DFT results

| Crystal | Space group | Method | Mean atomic volume [A^3/atom] |
|---|---|---|---|
| tetragonal Ti6CN2 | P42/mnm | r2SCAN meta-GGA | 12.5 |